crystal, symmetry, system, functional, calculated bandgap energy [eV]
GaMg₂Si, Amm2, "-2.25% strain along the [100] axis, no transverse cell relaxation", DFT-HSE06, 0.00